Formula & Space group & System & Method & Result \\
\hline
NiAuIn & P63/mmc & on the lattice of NiCoIn & DFT-PBE & density of states within about 0.2 eV of the Fermi level 0.428 states/eV per atom; largest spin moment on one atom 0.000 μB \\
ordered AlP$_{0.5}$Sb$_{0.5}$ & P4/mmm, No. 123 & 1.5 GPa & DFT-PBE & density of states within about 0.2 eV of the Fermi level 0.517 states/eV per atom \\
ordered Sn$_{0.5}$Si$_2$Ge$_{1.5}$C & Cm, No. 8 & +2% strain along [001], no Poisson relaxation & optB88-vdW & density of states within about 0.2 eV of the Fermi level 0.053 states/eV per atom \\
rutile MoO$_2$ & - & 5 GPa & DFT-PBE & density of states within about 0.2 eV of the Fermi level 0.321 states/eV per atom; spin polarisation near the Fermi level 60.05 %; largest spin moment on one atom 1.744 μB \\